{"compound": "Hf2IrI2", "space_group": "R-3m", "method": "r2SCAN+rVV10", "net magnetization [μB/atom]": 0.00}